GaAlSb2 (gallium aluminum antimonide) (space group P-4m2), bismuth atom occupying a gallium lattice site (Bi(Ga)), ordered alloy by DD-RSH-CAM => q_min (lowest stable charge state) 0.00 e